{"formula": "PbMgSc₄S₈", "sg": "F4̄3m", "xc": "r²SCAN, without spin-orbit coupling, over all directions", "average electron effective mass [m₀]": 0.76}
{"formula": "ZnSnO₂", "sg": "Cmc2₁", "xc": "r²SCAN+rVV10, without spin-orbit coupling, over all directions", "average electron effective mass [m₀]": 0.49}
{"formula": "HfTa₇SbTeO₂₅", "sg": "Amm2", "xc": "r²SCAN, without spin-orbit coupling, over all directions", "average electron effective mass [m₀]": 0.56}
{"formula": "Ge₂ON₂", "sg": "Imm2", "xc": "r²SCAN", "average electron effective mass [m₀]": 0.34}
{"formula": "Hg₃V₂O₆", "sg": "P1̄", "case": "carriers: electrons", "xc": "HSE06 with spin-orbit coupling where it matters, over all directions", "average electron effective mass [m₀]": 0.62}
{"formula": "In₂Se₃", "sg": "Cm", "xc": "r²SCAN, without spin-orbit coupling, over all directions", "average electron effective mass [m₀]": 0.45, "experiment": "In2Se3 (phase not stated): electron mass 0.24 m_e"}
{"formula": "SnP₂O₇", "sg": "P6₃/m", "xc": "r²SCAN", "average electron effective mass [m₀]": 0.66}
{"formula": "Ca₂GeS₄", "sg": "Pnma", "xc": "r²SCAN+rVV10, without spin-orbit coupling, over all directions", "average electron effective mass [m₀]": 1.11}
{"formula": "Cu₂ZnGaSi₂P₃S₃", "sg": "P2", "xc": "HSE06 with spin-orbit coupling where it matters, over all directions", "average electron effective mass [m₀]": 0.39}
{"formula": "Zn₂GaPN₄", "sg": "I4̄2m", "xc": "HSE06 with spin-orbit coupling where it matters, over all directions", "average electron effective mass [m₀]": 0.32}
{"formula": "Ba₂Mg₃CdAs₄", "sg": "C222", "case": "carriers: both", "xc": "HSE06 with spin-orbit coupling where it matters, over all directions", "average electron effective mass [m₀]": 0.43}
{"formula": "HgPt₂Se₂S₂", "sg": "P2/m", "case": "carriers: electrons", "xc": "HSE06 with spin-orbit coupling where it matters, over all directions", "average electron effective mass [m₀]": 0.57}
{"formula": "Cd₂TeS", "sg": "R3m", "case": "carriers: both", "xc": "HSE06 with spin-orbit coupling where it matters, over all directions", "average electron effective mass [m₀]": 0.14}
{"formula": "PbSn₂PoTe₂", "sg": "Pnma", "xc": "HSE06 with spin-orbit coupling where it matters, over all directions", "average electron effective mass [m₀]": 0.20}
{"formula": "NaBi4Mg2O4F9", "sg": "Cmc21", "xc": "r²SCAN", "average electron effective mass [m₀]": 0.67}
{"formula": "Hg₃TeI₄", "sg": "Cc", "xc": "HSE06 with spin-orbit coupling where it matters, over all directions", "average electron effective mass [m₀]": 0.30}